First-principles data

When cubic CaO$_3$V (external pressure of 9 GPa) is calculated with PBE, the density of states within about 0.2 eV of the Fermi energy is 0.302 states/eV per atom and the spin polarization P close to the Fermi level is 13.92 %. When Ni2P (P-62m) is calculated with PBE, the density of states within about 0.2 eV of the Fermi energy is 0.611 states/eV per atom.